DFT-r2SCAN predicts that Ag2ZrF6 (P42/mnm) has an electrons per atom (filled shells, Ag 4d) of 10, a band centre from the valence band top (filled shells, Ag 4d) of -0.73 eV, an electrons per atom (filled shells, Zr 4d) of 1.5, a band centre from the valence band top (filled shells, Zr 4d) of -5.19 eV, an electrons per atom (filled shells, F 2p) of 5.6 and a band centre from the valence band top (filled shells, F 2p) of -4.20 eV.

DFT-r2SCAN gives Au12Zn6In (R-3) an electrons per atom (filled shells, Au 5d) of 9.8, a band centre from the Fermi level (filled shells, Au 5d) of -4.85 eV, an electrons per atom (filled shells, Zn 3d) of 10, a band centre from the Fermi level (filled shells, Zn 3d) of -7.81 eV, an electrons per atom (filled shells, In 5s) of 1.4 and a band centre from the Fermi level (filled shells, In 5s) of -6.06 eV.

r²SCAN+rVV10 gives C4H5CdN2O4P (P21/c) an electrons per atom (filled shells, O 2p) of 5.1, a band centre from the valence band top (filled shells, O 2p) of -3.01 eV, an electrons per atom (filled shells, N 2p) of 3.6, a band centre from the valence band top (filled shells, N 2p) of -4.25 eV, an electrons per atom (filled shells, H 1s) of 0.6 and a band centre from the valence band top (filled shells, H 1s) of -6.28 eV.

r²SCAN+U gives Rb2TlMo3F12 (C2/m) an electrons per atom (filled shells, Rb 4p) of 6.0, a band centre from the valence band top (filled shells, Rb 4p) of -9.71 eV, an electrons per atom (filled shells, Tl 6s) of 1.9, a band centre from the valence band top (filled shells, Tl 6s) of -3.08 eV, an electrons per atom (filled shells, Tl 6p) of 0.4 and a band centre from the valence band top (filled shells, Tl 6p) of -4.38 eV.

DFT-r2SCAN predicts that Zr2PdAu3Al2 (P3m1) has an electrons per atom (filled shells, Zr 4d) of 3.0, a band centre from the Fermi level (filled shells, Zr 4d) of -2.68 eV, an electrons per atom (filled shells, Pd 4d) of 9.2, a band centre from the Fermi level (filled shells, Pd 4d) of -3.91 eV, an electrons per atom (filled shells, Au 5d) of 9.5 and a band centre from the Fermi level (filled shells, Au 5d) of -5.78 eV.

r²SCAN+rVV10 gives C4H8Cd3N6O10S2 (P21/c) an electrons per atom (filled shells, Cd 4d) of 10, a band centre from the valence band top (filled shells, Cd 4d) of -5.90 eV, an electrons per atom (filled shells, C 2p) of 2.5, a band centre from the valence band top (filled shells, C 2p) of -4.66 eV, an electrons per atom (filled shells, O 2p) of 5.0 and a band centre from the valence band top (filled shells, O 2p) of -2.87 eV.

DFT-r2SCAN predicts that Heusler YAg2In has an electrons per atom (filled shells, Y 4d) of 2.3, a band centre from the Fermi level (filled shells, Y 4d) of -2.30 eV, an electrons per atom (filled shells, Ag 4d) of 9.7, a band centre from the Fermi level (filled shells, Ag 4d) of -5.22 eV, an electrons per atom (filled shells, In 5s) of 1.2 and a band centre from the Fermi level (filled shells, In 5s) of -6.00 eV.

DFT-r2SCAN gives Ta2GaB (P63/mmc) an electrons per atom (filled shells, B 2p) of 2.5 and a band centre from the Fermi level (filled shells, B 2p) of -3.36 eV.

r²SCAN+rVV10 gives K2NaHgCl5 (Cmc21) an electrons per atom (filled shells, K 3p) of 6.0, a band centre from the valence band top (filled shells, K 3p) of -11.30 eV, an electrons per atom (filled shells, Hg 5d) of 10, a band centre from the valence band top (filled shells, Hg 5d) of -5.03 eV, an electrons per atom (filled shells, Cl 3p) of 5.7 and a band centre from the valence band top (filled shells, Cl 3p) of -1.19 eV.

DFT-r2SCAN predicts that Sc3Ru2Cu (P4/mmm) has an electrons per atom (filled shells, Sc 3d) of 1.8, a band centre from the Fermi level (filled shells, Sc 3d) of -2.01 eV, an electrons per atom (filled shells, Ru 4d) of 7.6, a band centre from the Fermi level (filled shells, Ru 4d) of -1.97 eV, an electrons per atom (filled shells, Cu 3d) of 9.7 and a band centre from the Fermi level (filled shells, Cu 3d) of -3.44 eV.

DFT-r2SCAN gives Zr2CuP (Amm2) an electrons per atom (filled shells, Zr 4d) of 3.2, a band centre from the Fermi level (filled shells, Zr 4d) of -2.08 eV, an electrons per atom (filled shells, Cu 3d) of 9.6, a band centre from the Fermi level (filled shells, Cu 3d) of -3.78 eV, an electrons per atom (filled shells, P 3p) of 3.9 and a band centre from the Fermi level (filled shells, P 3p) of -4.34 eV.

r²SCAN+rVV10 predicts that Cs2AgRhBr6 (Fm-3m) has an electrons per atom (filled shells, Cs 5p) of 6.0, a band centre from the valence band top (filled shells, Cs 5p) of -6.79 eV, an electrons per atom (filled shells, Ag 4d) of 9.8, a band centre from the valence band top (filled shells, Ag 4d) of -2.91 eV, an electrons per atom (filled shells, Rh 4d) of 7.8 and a band centre from the valence band top (filled shells, Rh 4d) of -1.67 eV.

DFT-r2SCAN predicts that La3RuIn (P-1) has an electrons per atom (filled shells, In 5s) of 1.2, a band centre from the Fermi level (filled shells, In 5s) of -5.42 eV, an electrons per atom (filled shells, In 5p) of 2.2 and a band centre from the Fermi level (filled shells, In 5p) of -1.34 eV.

DFT-r2SCAN predicts that HfZr2Ni3PdAs4 (Pm) has an electrons per atom (filled shells, Hf 5d) of 3.1, a band centre from the Fermi level (filled shells, Hf 5d) of -3.23 eV, an electrons per atom (filled shells, Zr 4d) of 3.2, a band centre from the Fermi level (filled shells, Zr 4d) of -3.00 eV, an electrons per atom (filled shells, Ni 3d) of 8.9 and a band centre from the Fermi level (filled shells, Ni 3d) of -2.17 eV.

DFT-r2SCAN gives RuPtGaAl (F-43m) an electrons per atom (filled shells, Ga 4p) of 2.2, a band centre from the Fermi level (filled shells, Ga 4p) of -5.41 eV, an electrons per atom (filled shells, Al 3p) of 2.0 and a band centre from the Fermi level (filled shells, Al 3p) of -5.41 eV.

r²SCAN+rVV10 gives C26H10F2N4Se2 (P-1) an electrons per atom (filled shells, Se 4p) of 3.7, a band centre from the valence band top (filled shells, Se 4p) of -3.09 eV, an electrons per atom (filled shells, F 2p) of 5.2 and a band centre from the valence band top (filled shells, F 2p) of -6.96 eV.

DFT-r2SCAN predicts that ThPtSi (I41md) has an electrons per atom (filled shells, Th 6d) of 2.7, a band centre from the Fermi level (filled shells, Th 6d) of -2.72 eV, an electrons per atom (filled shells, Th 5f) of 0.5, a band centre from the Fermi level (filled shells, Th 5f) of -1.98 eV, an electrons per atom (filled shells, Pt 5d) of 8.8 and a band centre from the Fermi level (filled shells, Pt 5d) of -4.08 eV.

DFT-r2SCAN gives KRuAsO6 (P312) an electrons per atom (filled shells, As 4p) of 1.1, a band centre from the valence band top (filled shells, As 4p) of -6.10 eV, an electrons per atom (filled shells, O 2p) of 4.8 and a band centre from the valence band top (filled shells, O 2p) of -3.57 eV.

DFT-r2SCAN predicts that Nb3Ge2 (P4/mbm) has an electrons per atom (filled shells, Nb 4d) of 4.3, a band centre from the Fermi level (filled shells, Nb 4d) of -2.67 eV, an electrons per atom (filled shells, Ge 4s) of 1.2, a band centre from the Fermi level (filled shells, Ge 4s) of -10.07 eV, an electrons per atom (filled shells, Ge 4p) of 2.8 and a band centre from the Fermi level (filled shells, Ge 4p) of -4.15 eV.

DFT-r2SCAN predicts that MnCo (Cm) has an electrons per atom (filled shells, Mn 3d) of 5.7, a band centre from the Fermi level (filled shells, Mn 3d) of -2.85 eV, an electrons per atom (filled shells, Co 3d) of 7.8 and a band centre from the Fermi level (filled shells, Co 3d) of -2.53 eV.

DFT-r2SCAN gives strontium selenite (P21/m) an electrons per atom (filled shells, Se 4p) of 2.1, a band centre from the valence band top (filled shells, Se 4p) of -4.80 eV, an electrons per atom (filled shells, O 2p) of 5.0 and a band centre from the valence band top (filled shells, O 2p) of -2.43 eV.

r²SCAN+U predicts that monoclinic UMo5O16 has an electrons per atom (filled shells, O 2p) of 4.7 and a band centre from the valence band top (filled shells, O 2p) of -3.80 eV.

DFT-r2SCAN gives Pt15ZnSn4 (P4/mmm) an electrons per atom (filled shells, Pt 5d) of 9.0, a band centre from the Fermi level (filled shells, Pt 5d) of -3.36 eV, an electrons per atom (filled shells, Zn 3d) of 10, a band centre from the Fermi level (filled shells, Zn 3d) of -6.96 eV, an electrons per atom (filled shells, Sn 5s) of 1.4 and a band centre from the Fermi level (filled shells, Sn 5s) of -8.05 eV.

DFT-r2SCAN gives CoZr6Cl15 (Im-3m) an electrons per atom (filled shells, Co 3d) of 7.7, a band centre from the valence band top (filled shells, Co 3d) of -2.02 eV, an electrons per atom (filled shells, Zr 4d) of 2.7, an electrons per atom (filled shells, Cl 3p) of 5.4 and a band centre from the valence band top (filled shells, Cl 3p) of -4.08 eV.

DFT-r2SCAN predicts that NaGa4 (I4/mmm) has an electrons per atom (filled shells, Ga 4s) of 1.1, a band centre from the Fermi level (filled shells, Ga 4s) of -6.47 eV, an electrons per atom (filled shells, Ga 4p) of 2.1 and a band centre from the Fermi level (filled shells, Ga 4p) of -3.48 eV.

DFT-r2SCAN predicts that Pd2Au5In (Pbam) has an electrons per atom (filled shells, In 5p) of 2.2 and a band centre from the Fermi level (filled shells, In 5p) of -4.37 eV.

r²SCAN+rVV10 gives LaYAg2Sb4 (P4mm) an electrons per atom (filled shells, La 5d) of 2.3, a band centre from the Fermi level (filled shells, La 5d) of -2.49 eV, an electrons per atom (filled shells, La 4f) of 0.2, a band centre from the Fermi level (filled shells, La 4f) of -1.37 eV, an electrons per atom (filled shells, Y 4d) of 2.2 and a band centre from the Fermi level (filled shells, Y 4d) of -2.52 eV.

r²SCAN+U predicts that MgNi4O8 (R-3m) has an electrons per atom (filled shells, Ni 3d) of 8.0, a band centre from the valence band top (filled shells, Ni 3d) of -3.42 eV, an electrons per atom (filled shells, O 2p) of 4.9 and a band centre from the valence band top (filled shells, O 2p) of -3.11 eV.

DFT-r2SCAN gives Sr2NiRhSn4 (Amm2) an electrons per atom (filled shells, Ni 3d) of 9.0, a band centre from the Fermi level (filled shells, Ni 3d) of -1.76 eV, an electrons per atom (filled shells, Rh 4d) of 8.6, a band centre from the Fermi level (filled shells, Rh 4d) of -2.38 eV, an electrons per atom (filled shells, Sn 5s) of 1.5 and a band centre from the Fermi level (filled shells, Sn 5s) of -7.44 eV.

DFT-r2SCAN predicts that Ag2VO2(AsO4) (P-1) has an electrons per atom (filled shells, As 4p) of 1.2, a band centre from the valence band top (filled shells, As 4p) of -5.89 eV, an electrons per atom (filled shells, O 2p) of 4.9 and a band centre from the valence band top (filled shells, O 2p) of -3.57 eV.

r²SCAN+rVV10 predicts that C11H16BNO4 (P21) has an electrons per atom (filled shells, O 2p) of 4.8, a band centre from the valence band top (filled shells, O 2p) of -3.14 eV, an electrons per atom (filled shells, N 2p) of 3.6 and a band centre from the valence band top (filled shells, N 2p) of -6.67 eV.

DFT-r2SCAN predicts that Mg2Hf3Zn2 (Cmmm) has an electrons per atom (filled shells, Hf 5d) of 3.2, a band centre from the Fermi level (filled shells, Hf 5d) of -1.67 eV, an electrons per atom (filled shells, Zn 3d) of 10 and a band centre from the Fermi level (filled shells, Zn 3d) of -7.51 eV.